Calculated properties

At the ωB97X-D3(BJ) level, the homogeneous gas-phase protolytic reaction between Ga(CH3O)F2 and CH3OH producing Ga(CH3O)2F and HF shows an internuclear separation of the reacting Ga–F bond in the first reactant of 1.73 Å, a first-reactant Mayer bond order for the Ga–F bond that undergoes reaction of 1.04, a net charge on the Ga atom in reactant 1 by Hirshfeld partitioning of 0.77 e, a R_H–O (reacting bond in reactant 2) of 0.96 Å and a second-reactant Mayer bond order for the H–O bond that undergoes reaction of 0.98.